First-principles data

* hexagonal Ti2NbCu6 in #191: mBEEF D(E) averaged from about 0.2 eV below to about 0.2 eV above E_F 0.511 states/eV per atom